{"formula": "Sc6RuSb2", "sg": "P-62m", "xc": "r²SCAN", "Sc–Ru nearest-neighbor distance [Å]": 2.68, "Sc–Sb nearest-neighbor distance [Å]": 2.99}